Computed values

With DFT (r2SCAN), we obtain for TiTa2Sn in P4/mmm a small-sphere absorption in water over the 400–700 nm range of 12 μm²/μm³ and a small-sphere absorption in water over the 700–1350 nm range of 3.9 μm²/μm³.
Calculations on PdAu3Al in C2/m with DFT (r2SCAN) yield a small-sphere absorption in water over the 400–700 nm range of 23 μm²/μm³ and a small-sphere absorption in water over the 700–1350 nm range of 3.0 μm²/μm³.
With DFT (r2SCAN), we obtain for ScMo3B4 in Amm2 a small-sphere absorption in water over the 400–700 nm range of 13 μm²/μm³ and a small-sphere absorption in water over the 700–1350 nm range of 4.0 μm²/μm³.
With DFT (r2SCAN), we obtain for CaCo2P2 in P-3m1 a small-sphere absorption in water over the 400–700 nm range of 23 μm²/μm³ and a small-sphere absorption in water over the 700–1350 nm range of 7.0 μm²/μm³.
With DFT (r2SCAN), we obtain for Zr5Ga2Sb2 in Cmce a small-sphere absorption in water over the 400–700 nm range of 15 μm²/μm³ and a small-sphere absorption in water over the 700–1350 nm range of 6.0 μm²/μm³.
With DFT (r2SCAN), we obtain for ZnGa12Al6 in R-3 a small-sphere absorption in water over the 400–700 nm range of 3.1 μm²/μm³ and a small-sphere absorption in water over the 700–1350 nm range of 0.80 μm²/μm³.
Calculations on CaIrO3 in R-3c with DFT (r2SCAN) yield a small-sphere absorption in water over the 400–700 nm range of 12 μm²/μm³ and a small-sphere absorption in water over the 700–1350 nm range of 14 μm²/μm³.
Calculations on Y2Zn16In in R3m with DFT (r2SCAN) yield a small-sphere absorption in water over the 400–700 nm range of 7.8 μm²/μm³ and a small-sphere absorption in water over the 700–1350 nm range of 3.7 μm²/μm³.
With DFT (r2SCAN), we obtain for MgRuSn in Imma a small-sphere absorption in water over the 400–700 nm range of 22 μm²/μm³ and a small-sphere absorption in water over the 700–1350 nm range of 9.7 μm²/μm³.
Calculations on NbVWMo2 in P2_1/m with DFT (r2SCAN) yield a small-sphere absorption in water over the 400–700 nm range of 11 μm²/μm³ and a small-sphere absorption in water over the 700–1350 nm range of 3.8 μm²/μm³.
With DFT (r2SCAN), we obtain for YRh4In3 in R-3m a small-sphere absorption in water over the 400–700 nm range of 16 μm²/μm³ and a small-sphere absorption in water over the 700–1350 nm range of 5.6 μm²/μm³.
With DFT (r2SCAN), we obtain for Ir2PdZn8 in Cmmm a small-sphere absorption in water over the 400–700 nm range of 20 μm²/μm³ and a small-sphere absorption in water over the 700–1350 nm range of 4.5 μm²/μm³.